| compound | space group | case | method | remark | result |
|---|---|---|---|---|---|
| NaGaF4 | No. 63 | - | PBEsol | doubtful | mh* (harmonic average over directions) 3.037 m₀ |
| Cd5S2Se2Te | No. 119 | - | PBE+D3 | doubtful | mh* (harmonic average over directions) 0.206 m₀ |
| HfSSe | No. 11 | two-dimensional structure, number of layers: 2 | r2SCAN+D3(BJ) | - | mh* (harmonic average over directions) 0.227 m₀ |
| W2Mo2Se6TeS | P3m1 | - | PBE+D3(BJ) | - | mh* (harmonic average over directions) 1.154 m₀; Voigt–Reuss–Hill shear modulus 43.05 GPa; E_Hill 103.0 GPa; elastic stiffness c11 192.4 GPa; elastic stiffness c12 38.73 GPa; elastic stiffness c13 12.97 GPa |